[r²SCAN] La2AgAl2 (space group C2/m): shear modulus = 21.3 GPa, Young's modulus = 55.9 GPa, Poisson ratio = 0.31, density = 5.57 g/cm³, hydrostatic bulk modulus = 46.1 GPa, universal anisotropy index = 1.3
[r²SCAN] CoRh2Pt6 (space group C2/m): largest spin moment within a sphere = 2.30 μB